DFT (r2SCAN) predicts that a complex of interstitial hydrogen and a gallium monovacancy in wurtzite GaN (P63mc, #186) (charge -2) (remark: such values missed their lab check, which had only other elements) has a mean initial-state Ga 2p binding energy shift of 3 atoms at 2.8 Å from the defect centre, relative to the pristine crystal of -0.54 eV, a Ga 2p initial-state CLS (binding-energy scale, perfect-crystal reference) of one atom at a distance of 3.1 Å from the defect centre of -1.02 eV, a mean initial-state Ga 2p binding energy shift of 3 atoms at 3.2 Å from the defect centre, relative to the pristine crystal of -1.07 eV, a mean initial-state Ga 2p binding energy shift of 2 atoms at 3.4 Å from the defect centre, relative to the pristine crystal of -1.08 eV and a mean initial-state Ga 2p binding energy shift of 2 atoms at 3.5 Å from the defect centre, relative to the pristine crystal of -1.10 eV.

DFT (r2SCAN) predicts that a complex of oxygen-site chlorine and oxygen-site carbon in β-Ga2O3 (C2/m, #12) (charge +1, on the O site with 3 Ga at 1.84 to 1.94 Å) (remark: such values missed their lab check, which had only other elements) has a Ga 2p initial-state CLS (binding-energy scale, perfect-crystal reference) of one atom at a distance of 4.1 Å from the defect centre of 0.77 eV and a Ga 2p initial-state CLS (binding-energy scale, perfect-crystal reference) of one atom at a distance of 4.7 Å from the defect centre of 0.55 eV.